terbium antimonide (space group Fm$\bar{3}$m) by r2SCAN with spin–orbit coupling (remark: The undoped crystal's own electrons and holes change the coefficient by 10 μV/K or more up to 10²¹ per cm³ at 300 K, up to 10²¹ at 600 K and up to 10²¹ at 900 K, and the second set's often at heavier doping and lower temperature too. Those values, of which some even have their sign reversed, hang on the overlap, and on giving electrons and holes the same relaxation time. r2SCAN can close a real gap. In the DFT code and without spin-orbit coupling, HSE06 gives these bands no gap) → undoped conductivity over relaxation time (300 K) 110 ×10¹⁸ per Ω m s, undoped conductivity over relaxation time (600 K) 110 ×10¹⁸ per Ω m s, undoped conductivity over relaxation time (900 K) 120 ×10¹⁸ per Ω m s
Ag$_{2}$IrF$_{6}$ (space group C2/m) by PBEsol+U (remark: has imaginary modes) → electronic permittivity 4.69, refractive index 2.16, birefringence 0.193, reflectance below the gap 0.135, electronic polarisability 17.3 Å³ per formula unit, highest polar longitudinal frequency 584 cm-1
PtSi$_{3}$As$_{2}$ (space group P1), at a temperature of 600 K by r2SCAN → lattice thermal conductivity (a) 11 W/(m K), lattice thermal conductivity (b) 12 W/(m K), lattice thermal conductivity (c) 11 W/(m K)
SrAlB3O7 (space group Cmme) by r2SCAN → rms displacement along one axis at 0 K (Sr) 0.038 Å, rms displacement along one axis at 0 K (Al) 0.043 Å, rms displacement along one axis at 0 K (B) 0.048 Å, rms displacement along one axis at 0 K (O) 0.048 Å
Ag$_{2}$GaAlTe$_{4}$ (space group I$\bar{4}$) by r2SCAN+rVV10 and r2SCAN → largest shear thickness coupling k2 0.5 %, largest clamped film e31f 0.11 C/m², largest harvesting figure 0.1 GPa
AgWSbO6 (space group P-31c), at 600 K by r2SCAN → lattice thermal conductivity 1.2 W/(m K), isotopically pure lattice thermal conductivity 1.3 W/(m K), lattice thermal conductivity in 100 nm grains 1.2 W/(m K), lattice thermal diffusivity 0.44 mm²/s, isochoric heat capacity 2.83 MJ/(m³ K), heat capacity weighted anharmonic linewidth percent of frequency 7.6
ZrPO$_{4}$ (space group Cm), at a temperature of 300 K by r2SCAN → cubic forces at classical thermal displacements percent of harmonic 13, four phonon percent of heat carrying phonons scattering 15, tunnelling percent of conductivity 5
MgBeSi$_{2}$As$_{4}$ (space group I$\bar{4}$) by r2SCAN with spin–orbit coupling → undoped conductivity over relaxation time (a, 900 K) 0.0016 ×10¹⁸ per Ω m s, undoped conductivity over relaxation time (c, 900 K) 0.0013 ×10¹⁸ per Ω m s
Hf2TiPt4Sb4 (space group I-42m) by r2SCAN → rms displacement along one axis at 298 K (Hf) 0.064 Å, rms displacement along one axis at 298 K (Ti) 0.069 Å, rms displacement along one axis at 298 K (Pt) 0.069 Å, rms displacement along one axis at 298 K (Sb) 0.071 Å
In$_{3}$GaO$_{6}$ (space group Ia$\bar{3}$), hole carriers by r2SCAN with spin–orbit coupling → Seebeck coefficient at 900 K (doping 1e+18 per cm³) 870 μV/K, Seebeck coefficient at 900 K (doping 1e+19 per cm³) 672 μV/K, Seebeck coefficient at 900 K (doping 1e+20 per cm³) 474 μV/K, Seebeck coefficient at 900 K (doping 1e+21 per cm³) 276 μV/K
Al2CTe (space group I-42d), at 300 K by r2SCAN → lattice thermal conductivity (a) 20 W/(m K), lattice thermal conductivity (b) 20 W/(m K), lattice thermal conductivity (c) 23 W/(m K)
Ca$_{4}$MnF$_{10}$ (space group R$\bar{3}$m) by r2SCAN+U → highest phonon frequency 469 cm-1, highest longitudinal phonon frequency at gamma 468 cm-1, mean phonon frequency 255 cm-1, Debye temperature of the mean phonon frequency 489 K, widest phonon gap 0 cm-1, zero point energy 47.4 meV/atom